Calculated properties

Within MACE-MPA-0 (machine-learned potential), Mg2NiSi in P63/mmc is found to have a C44 of 59.90 GPa, a VRH Poisson's ratio of 0.224, an aggregate compressional wave velocity VP of 6.667 km s⁻¹, a shear sound speed (polycrystalline) of 3.975 km s⁻¹ and a θD from elastic constants of 523.4 K.
Within HISS, MgZr₂Rh in P4mm, no. 99 (at a pressure of 4.5 GPa) (remark: without LO-TO splitting) is found to have a highest optical phonon frequency at Γ of 312 cm-1.
Within SCAN+rVV10, PtNiO₄ in C2/m, no. 12 (remark: doubtful: it includes the strain energy of another functional's geometry) is found to have a heat of formation of -0.85 eV atom⁻¹.
Within DFT-LDA, In₂Ga₂N₃As in Cm, no. 8 is found to have a mean density of states in a window of roughly ±0.4 eV centred on EF of 0.123 states/eV per atom.
TiCu₂Zn in Fm3̄m, no. 225 (in the unit cell of ZrCu₂Zn) was studied in GGA-PBEsol, where its avg. NN distance rNN equals 2.654 Å and its ⟨d⟩ from the Ti site to its 8 NNs equals 2.654 Å.
Ti₄In in Immm, no. 71 was studied in GGA-PBEsol, where its mean density of states in a window of roughly ±0.4 eV centred on EF equals 1.309 states/eV per atom.
Within HSE, NbO (niobium monoxide) in Pm3̄m, no. 221 (at a pressure of 2.5 GPa) is found to have a mean density of states in a window of roughly ±0.2 eV centred on EF of 0.254 states/eV per atom.
Within MACE-MPA-0 (machine-learned potential), TiTaMnPt in F4̄3m, no. 216 is found to have a lowest zone-center optical phonon frequency (negative if imaginary) of 127.1 cm-1.
CoAl (cobalt aluminide) in P6/mmm, no. 191 was studied in MACE-MPA-0 (machine-learned potential) (remark: without LO-TO splitting), where its highest optical phonon frequency at Γ equals 403 cm-1.
MgHfN₂ in P3m1, no. 156 was studied in DFT-LDA, where its average volume per atom equals 12.0 Å3/atom.
Within GGA-PBEsol, Ti₂Al in Immm, no. 71 is found to have an electron-phonon coupling constant λ of 0.205 and a conduction-electron mean free path at 300 K of 7.300 nm.
Within MACE-MPA-0 (machine-learned potential), PdAgO₂ in Pmmm, no. 47 (biaxially strained by -1% in the (001) plane) is found to have a lowest zone-center optical phonon frequency (negative if imaginary) of 99.88 cm-1.